{"formula": "tetragonal GaAl₂BN₄", "sg": "I-4", "case": "(100) surface plane, 8.5 Å film", "xc": "PBEsol", "remark": "doubtful: a missing or small moment may come from starting with too little spin, or none", "E_surf [J m⁻²]": 4.72}
{"formula": "NbSe2", "sg": "P63/mmc", "case": "Co substituting for Nb (site 2 of 2), 1 in 12", "xc": "r2SCAN+rVV10", "substitution energy [eV]": 2.70}